Computed values

Si4O5N2/Si(001) interface, O atom (bonded to 2 Si at 1.65 to 1.67 Å with an angle of 143°; 2.4 Å from the defect's centre; 0.4 Å into the Si from the interface) at interstitial H (charge 0; spin moment 1 μB; at the interface) in a stack / r2SCAN ΔSCF on HSE06 geometries (remark: atoms' shifts narrowly missed their lab check; one small model of the interface; the mean of any spin-split line; atoms move off their sites; includes this model's interface dipole) / core-level O 1s binding-energy shift (relative to the mean line inside the amorphous Si4O5N2 without the defect) -0.51 eV
amorphous InGaZnO_x (In/Ga/Zn molar ratio 2/1/2), O atom (neighbours Zn at 1.96 Å (which has 4 O), Ga at 2.04 Å (5 O), In at 2.11 Å (6 O), Zn at 2.24 Å (5 O); 3.94 Å from the defect) at an O vacancy holding two H (charge 0; as two H on metals; the missing O was bonded to 2 In and 1 Zn; nearest metals Zn at 2.0 Å, In at 2.1 Å, Zn at 2.9 Å, In at 3.1 Å and Zn at 3.4 Å) / LAK ΔSCF on r2SCAN geometries (remark: not checked against measurements; a learned potential made the glass; includes a lasting rearrangement of the glass) / core-level O 1s binding-energy shift (relative to its element's mean in the defect-free film) -0.39 eV
amorphous gallium-zinc oxide (5:1 Ga:Zn), O atom (of a hydroxyl; neighbours Ga at 1.99 Å (which has 5 O), Zn at 2.09 Å (5 O); H at 0.974 Å; 0.97 Å from the defect) at interstitial H (charge -1; as a hydroxyl; nearest metals Ga at 2.5 Å, Ga at 2.5 Å, Ga at 2.5 Å, Zn at 2.6 Å and Ga at 3.2 Å) / r2SCAN ΔSCF (remark: a learned potential made the glass; metals trap two of the electrons; without the cell's charged background, about 0.2 eV higher per unit of positive charge) / core-level O 1s binding-energy shift (relative to its element's mean in the defect-free film) 0.60 eV
amorphous gallium-zinc oxide (1:1 Ga:Zn), O atom (of a hydroxyl; neighbours Zn at 1.92 Å (which has 3 O), Zn at 1.96 Å (4 O), Zn at 2.38 Å (6 O); H at 0.977 Å; 0.98 Å from the defect) at interstitial H (charge -1; as a hydroxyl; nearest metals Zn at 2.4 Å, Zn at 2.5 Å, Ga at 2.6 Å, Ga at 2.7 Å and Zn at 2.7 Å) / HSE06 ΔSCF on r2SCAN geometries (remark: a learned potential made the glass; metals trap two of the electrons; includes a lasting rearrangement of the glass; without the cell's charged background, about 0.2 eV higher per unit of positive charge) / core-level O 1s binding-energy shift (relative to its element's mean in the defect-free film) 0.09 eV
layer of (100)-oriented o-Hf0.5Zr0.5O2 with an amorphous SiO2 underlayer, O atom (bonded to 1 Hf at 1.92 Å and 1 Zr at 1.97 Å with an angle of 118°; 2.6 Å from the defect's centre; 0.4 Å into the orthorhombic Hf0.5Zr0.5O2 from the interface) at an O vacancy (charge -2; 3.0 Å into the orthorhombic Hf0.5Zr0.5O2 from the interface) in a stack / r2SCAN ΔSCF on HSE06 geometries (remark: atoms' shifts narrowly missed their lab check; one small model of the interface; the alloy is an ordered stand-in) / core-level O 1s binding-energy shift (relative to the same atom without the defect) -0.81 eV
amorphous InGaZnO_x (In/Ga/Zn molar ratio 5/1/6), O atom (neighbours Zn at 1.88 Å (which has 4 O), Zn at 1.95 Å (4 O), In at 2.14 Å (4 O); 2.34 Å from the defect) at an O vacancy with one H 2.6 Å away (charge -1; as H on metal; the missing O was bonded to 2 In and 2 Zn; the metals nearest to the vacant site are In at 1.6 Å, In at 1.9 Å, Zn at 2.6 Å, Zn at 2.7 Å and Zn at 2.9 Å) / r2SCAN ΔSCF (remark: not checked against measurements; a learned potential made the glass; it may ionize in a larger cell; metals trap two of the electrons, and in HSE06 such forms are almost never as stable as charge +1; without the cell's charged background, about 0.2 eV higher per unit of positive charge) / core-level O 1s binding-energy shift (relative to its element's mean in the defect-free film) -0.72 eV
orthorhombic Hf0.5Zr0.5O2 slab between the (111) surfaces of two TiN electrodes, with a further 5.6 O atoms per square nanometre, O atom (bonded to 1 Si at 1.65 Å, 1 Zr at 2.11 Å and 1 Hf at 2.12 Å; bonded to the added Si; 3.8 Å into the orthorhombic Hf0.5Zr0.5O2 from the electrode's outer plane that the polarization points away from) at Si on Zr's site (3.2 Å into the orthorhombic Hf0.5Zr0.5O2 from the electrode's outer plane that the polarization points away from) in a stack / PBEsol ΔSCF on r2SCAN geometries (remark: atoms' shifts narrowly missed their lab check; one small model of the interface; the oxide has a head-to-head domain wall; the shift's zero is unsure by a few tenths of an eV) / core-level O 1s binding-energy shift (relative to the mean line 3 to 5.5 Å from the metal in the orthorhombic Hf0.5Zr0.5O2 without the defect) 0.40 eV / initial-state part of the O 1s shift (relative to the mean line 3 to 5.5 Å from the metal in the orthorhombic Hf0.5Zr0.5O2 without the defect) -0.21 eV / final-state (screening) part of the O 1s shift (relative to the mean line 3 to 5.5 Å from the metal in the orthorhombic Hf0.5Zr0.5O2 without the defect) 0.61 eV
amorphous indium-zinc oxide (5:1 In:Zn), O atom (neighbours In at 2.10 Å (which has 5 O), In at 2.11 Å (6 O), In at 2.19 Å (6 O); 2.38 Å from the defect) at interstitial H (charge -1; as H on metal; nearest metals In at 1.8 Å, In at 2.1 Å, In at 2.8 Å, In at 3.1 Å and In at 3.2 Å) / r2SCAN ΔSCF (remark: not checked against measurements; a learned potential made the glass; usually not the lowest form at this charge; without the cell's charged background, about 0.2 eV higher per unit of positive charge) / core-level O 1s binding-energy shift (relative to its element's mean in the defect-free film) -0.99 eV